Calculated properties

At the DD-RSH-CAM level, a Br-on-S substitution in 2H-moly disulfide [P6$_3$/mmc] (remark: this method missed its lab check) shows an E(+/0) - E$_{VBM}$ of 0.86 eV and an E$_{CBM}$ - E(+/0) of 0.60 eV.